DFT results

Crystal; Case; Functional; Remark; Lower principal strain of the electrode to fit the film (positive if tensile) [%]; Higher principal strain of the electrode to fit the film (positive if tensile) [%]
Pt(001)/P4mm-BaTiO3(001)/Pt(001) junction in short circuit; 17 cation planes thick, ending in BaO, at -3% biaxial strain, fcc Pt strained to fit the film, abrupt single-domain model; r²SCAN+rVV10; not checked against measurements; -2.3; -2.3